First-principles data

Within SG4, hexagonal CaInSn in P6_3/mmc is found to have an enthalpy of formation of -0.47 eV atom⁻¹.
Within rMS-RPBEl, Ti2FeCo in P4/mmm is found to have a net spin moment of 0.23 Bohr magnetons per atom.
SnPb7Se4Te4 in Pm (-2.4% biaxial strain in the (010) plane) was studied in rev-vdW-DF2, where its average volume per atom equals 30.7 A^3/atom.
Within PBEsol, Hf3Sn2 in P4/mbm is found to have an enthalpy of formation of -0.39 eV atom⁻¹.
Within PBEsol, monoclinic Sr2Ru2CP2 in C2/m is found to have an enthalpy of formation of -0.70 eV atom⁻¹.
Within r²SCAN, tetragonal CoCuO4 in I4_1md (at 12 GPa) is found to have a net spin moment of 0.32 Bohr magnetons per atom.
Within PBEsol, monoclinic ordered Sc0.2In0.4Al0.2Ga0.2N in Cm (remark: doubtful) is found to have a directionally averaged hole effective mass (harmonic mean) of 0.603 m0.
monoclinic Cs4BiPO5 in Cm was studied in PBEsol (remark: doubtful), where its directionally averaged hole effective mass (harmonic mean) equals 2.936 m0.
Within LDA, L12 Fe3Pt in Pm-3m (+1% biaxial strain in the (111) plane, other dimensions held) is found to have a net spin moment of 2.07 Bohr magnetons per atom. When unstrained Fe3Pt (Cu3Au (L1_2) type, ordered, Pm-3m) is measured, the saturation moment per atom is 2.2 μB (extrapolated to 0 K, magnetization).
Within MACE-MPA-0 (machine-learned potential), tetragonal Ir5Ni3 in I-4m2 is found to have a bulk modulus B_0 of 313 GPa.
tetragonal CH4N2Te in P4/nmm was studied in RS-DDH, where its calculated smallest direct gap equals 4.677 eV.
C3S8 in P-1 was studied in HSE06+D3(BJ), where its calculated smallest direct gap equals 2.552 eV.
rhombohedral Zr2Ti5C3N4 in R3m (+2.4% biaxial strain in the (0001) plane) was studied in r²SCAN, where its lattice parameter a equals 3.186 Å, its unit cell dimension c equals 52.38 Å, its calculated density equals 5.561 g/cm3, its mean nearest-neighbour distance equals 2.197 Å, its shortest Zr–neighbor distance in the first coordination shell equals 2.257 Å and its maximum first-shell Zr–neighbour separation r_max equals 2.339 Å.
tetragonal TaCo in P4/nmm (on the lattice of TaRh) was studied in r²SCAN, where its calculated E_g equals 0.00 eV.
triclinic C3H3N7S3 in P-1 (at 1.5 GPa) was studied in r²SCAN+rVV10, where its average volume per atom equals 12.3 A^3/atom.
Within MS2, a sheet of TaWS2Se2 (remark: doubtful) is found to have a WF of 5.85 eV.
monoclinic V5Al in C2/m was studied in PET-OMat-S (machine-learned potential), where its Hill shear modulus equals 36.29 GPa, its isotropic Young's modulus in the Voigt–Reuss–Hill (VRH) scheme equals 101.1 GPa, its ν (Hill average) equals 0.393, its longitudinal acoustic velocity (polycrystalline average) equals 6.039 km s⁻¹, its transverse wave speed c_T in a polycrystalline solid equals 2.535 km s⁻¹ and its Θ_D (elastic) equals 355.8 K.
TiRhAuSn in F-43m was studied in HSE06, where its lowest optical phonon frequency at Γ (imaginary shown as negative) equals 51.09 1/cm.
Within HSE06, WRh3 in I4/mmm is found to have a lowest optical phonon frequency at Γ (imaginary shown as negative) of 89.27 1/cm.
Within evGW0@r²SCAN, orthorhombic ordered Mg0.25Zn0.75S0.25Te0.75 in Amm2 (+1% uniaxial strain along [100]) is found to have a calculated E_g of 1.82 eV.
orthorhombic C2H6Cl5TaSe in Cmc2_1 was studied in r²SCAN+rVV10 (remark: doubtful), where its CBM effective mass equals 4.68 m0.
Ba2Mn2Rh2As3P in C2 (at 3 GPa) was studied in r²SCAN, where its electronic density of states near the Fermi level (within about 0.2 eV) equals 0.532 states/eV per atom.
Within HSE06, rhombohedral HfPd4Al3 in R-3m is found to have an electronic density of states near the Fermi level (within about 0.2 eV) of 0.366 states/eV per atom.
Within LDA, rhombohedral TiNb2CrN4 in R3m is found to have a net spin moment of 0.24 Bohr magnetons per atom.
rhombohedral SrTiF6 in R-3m (on the lattice of SrCrF6) was studied in LDA, where its bulk modulus B_0 equals 115 GPa.
Within r²SCAN+rVV10, tetragonal SrLaFe2O5 in P4/mmm is found to have an enthalpy of formation of -2.54 eV atom⁻¹.
AgIn5 in I4/mcm (at 2 GPa) was studied in r²SCAN, where its electronic density of states near the Fermi level (within about 0.4 eV) equals 0.336 states/eV per atom.
Within mBEEF, a sheet of C3NH5Cl is found to have an electron affinity of 2.67 eV.
tetragonal Ni5AlSe2 in I4/mmm (+2.25% biaxial strain in the (001) plane, other dimensions held) was studied in r²SCAN+rVV10, where its electronic density of states near the Fermi level (within about 0.2 eV) equals 0.557 states/eV per atom, its E(ε) − E(0) equals 7.257 meV per atom and its mean in-plane stress σ_∥ (positive = tensile) equals 3.599 GPa.
SnGe3S4 in R-3m (on the lattice of SnGe3Se4) was studied in PBEsol, where its mean nearest-neighbour distance equals 2.812 Å and its average S-site bond length (6 nearest neighbors) equals 2.831 Å.
Magnéli phase W10O29 (+2.4% shear strain between [001] and [010]) was studied in HSE06 (remark: doubtful: the cell isn't fully relaxed), where its calculated E_g equals 0.00 eV.
Within LDA, L10 AuCu (-4.5% biaxial strain in the (100) plane) is found to have an electronic density of states near the Fermi level (within about 0.2 eV) of 0.264 states/eV per atom and an avg. Fermi velocity v_F of 11.64 10⁵ m/s.